First-principles data

## TiWO5 (titanium tungsten oxide) (Cc), +1.6% biaxial strain in the (100) plane
DFT (PBE) results
volume: 12.1 Å3/atom

## Mg6SeTe5 (Cmmm)
DFT (PBEsol) results
volume: 24.9 Å3/atom